## LaInO3 (P63/mmc), -3% uniaxial strain along [11-20]
PBEsol results
strain energy per atom: 6.060 meV/atom
uniaxial stress (+ tensile, − compressive): -4.165 GPa

## CdB2PbO6 (R-3), +1.2% (10-10) biaxial strain
PBEsol results
strain energy per atom: 1.849 meV/atom
average in-plane normal stress (+ tensile, − compressive): 2.165 GPa

## YSc3In2N6 (P3m1), +1.5% (10-10) biaxial strain
PET-OMat-S (machine-learned potential) results
strain energy per atom: 6.357 meV/atom
average in-plane normal stress (+ tensile, − compressive): 5.275 GPa

## WPd3 (I4/mmm), +2% uniaxial strain along [110]
PET-OMAD-S (machine-learned potential) results
strain energy per atom: 4.667 meV/atom
uniaxial stress (+ tensile, − compressive): 4.856 GPa

## RbCaSbI6 (P312), +1.5% (0001) biaxial strain
r2SCAN+D4 results
strain energy per atom: 1.392 meV/atom
average in-plane normal stress (+ tensile, − compressive): 0.324 GPa

## SiN2 (Pa-3), +2.4% (001) biaxial strain
r2SCAN results
strain energy per atom: 20.87 meV/atom
average in-plane normal stress (+ tensile, − compressive): 18.05 GPa

## Al2B3N5 (R3m), -0.75% (0001) biaxial strain
PBEsol results
strain energy per atom: 1.790 meV/atom
average in-plane normal stress (+ tensile, − compressive): -5.062 GPa

## NaScBi2O6 (R3), -1.5% (0001) biaxial strain
r2SCAN+D3(BJ) results
strain energy per atom: 4.403 meV/atom
average in-plane normal stress (+ tensile, − compressive): -3.388 GPa

## L12 TiPd3 (Pm-3m), +1.5% uniaxial strain along [111]
r2SCAN results
strain energy per atom: 2.948 meV/atom
uniaxial stress (+ tensile, − compressive): 4.248 GPa

## Ba2Rh2Zn (R-3m), -1.6% (0001) biaxial strain
HSE06 results
remark: doubtful
strain energy per atom: 7.216 meV/atom

## SnSi3 (P-6m2), +1% uniaxial strain along [0001]
PET-OMat-S (machine-learned potential) results
strain energy per atom: 0.957 meV/atom
uniaxial stress (+ tensile, − compressive): 1.318 GPa

## TaNO (I41md), +0.75% biaxial strain in the (001) plane
r2SCAN results
strain energy per atom: 1.773 meV/atom
average in-plane normal stress (+ tensile, − compressive): 2.896 GPa

## ZrIrSb (F-43m), -1.2% biaxial strain in the (001) plane
PET-OMat-S+D3(BJ) (machine-learned potential) results
strain energy per atom: 4.854 meV/atom
average in-plane normal stress (+ tensile, − compressive): -3.140 GPa

## BaGaAlSe4 (P4/nbm), -0.75% (001) biaxial strain
PBEsol results
strain energy per atom: 0.798 meV/atom
average in-plane normal stress (+ tensile, − compressive): -0.466 GPa

## Cs3H2F (Immm), +1.5% (001) biaxial strain
r2SCAN results
strain energy per atom: 1.082 meV/atom
average in-plane normal stress (+ tensile, − compressive): 0.374 GPa

## Mg3ZnSi2O8 (Cm), +2% uniaxial strain along [001]
MACE-MPA-0 (machine-learned potential) results
strain energy per atom: 3.039 meV/atom
uniaxial stress (+ tensile, − compressive): 5.301 GPa

## MnP-type palladium monosilicide, under uniaxial strain of -3.6% in the [001] direction, other dimensions fixed
PET-OMat-S (machine-learned potential) results
strain energy per atom: 14.16 meV/atom
uniaxial stress (+ tensile, − compressive): -8.715 GPa

## zinc-blende aluminum phosphide, uniaxial [110] strain of +2%
rSCAN results
strain energy per atom: 3.322 meV/atom
uniaxial stress (+ tensile, − compressive): 2.635 GPa

## MgTe (R-3m), +1% biaxial strain in the (0001) plane
rev-vdW-DF2 results
strain energy per atom: 1.524 meV/atom
average in-plane normal stress (+ tensile, − compressive): 0.723 GPa

## ordered Ga0.5Al0.5As0.5Sb0.5 (Pmm2), -1.6% (001) biaxial strain
MACE-MPA-0 (machine-learned potential) results
strain energy per atom: 3.132 meV/atom
average in-plane normal stress (+ tensile, − compressive): -1.188 GPa

## NaCuC2 (P4/mmm), (110)-plane biaxial strain: +2%, cell clamped out of plane
vdW-DF-cx results
strain energy per atom: 9.456 meV/atom
average in-plane normal stress (+ tensile, − compressive): 4.285 GPa

## double perovskite strontium aluminum tantalate, under uniaxial strain of +2.4% in the [001] direction, other dimensions fixed
PET-OMat-S (machine-learned potential) results
strain energy per atom: 5.634 meV/atom
uniaxial stress (+ tensile, − compressive): 5.902 GPa

## ordered Sc0.75Ga0.25N (Pmmm), +0.8% (010) biaxial strain
PET-OMat-S (machine-learned potential) results
strain energy per atom: 1.667 meV/atom
average in-plane normal stress (+ tensile, − compressive): 2.944 GPa

## ordered PbGe0.5Sn0.5 (P3m1), (0001)-plane biaxial strain: -2.4%, cell clamped out of plane
PET-OMat-S (machine-learned potential) results
strain energy per atom: 10.81 meV/atom
average in-plane normal stress (+ tensile, − compressive): -2.058 GPa

## BaSrBi2S5 (Cm), under +1.2% shear between [100] and [010]
SevenNet-l3i5 (machine-learned potential) results
strain energy per atom: 0.279 meV/atom
shearing stress (τ): 0.249 GPa

## chalcopyrite copper aluminum disulfide, +1.5% (110) biaxial strain
PBEsol results
strain energy per atom: 3.993 meV/atom
average in-plane normal stress (+ tensile, − compressive): 2.345 GPa

## rock-salt CaO (Fm-3m), -2% biaxial strain in the (110) plane
LDA results
strain energy per atom: 9.086 meV/atom
average in-plane normal stress (+ tensile, − compressive): -5.688 GPa

## beta-platinum dioxide, uniaxial [001] strain of -1.5%
AM05 results
strain energy per atom: 2.720 meV/atom
uniaxial stress (+ tensile, − compressive): -5.213 GPa

## SnS2 (tin disulfide) (R-3m), +0.8% (0001) biaxial strain
r2SCAN+D3(BJ) results
strain energy per atom: 1.473 meV/atom
average in-plane normal stress (+ tensile, − compressive): 1.262 GPa

## NaCl-type tin selenide, uniaxial [110] strain of +2.4%
PBEsol results
strain energy per atom: 2.778 meV/atom
uniaxial stress (+ tensile, − compressive): 1.423 GPa

## rock-salt GaTe (Fm-3m), +0.75% biaxial strain in the (001) plane
PET-MAD-S 1.6 (machine-learned potential) results
strain energy per atom: 0.860 meV/atom
average in-plane normal stress (+ tensile, − compressive): 0.750 GPa

## titanium dioxide-II (Pbcn), uniaxial [010] strain of -1.2%
PBEsol results
strain energy per atom: 0.987 meV/atom
uniaxial stress (+ tensile, − compressive): -2.606 GPa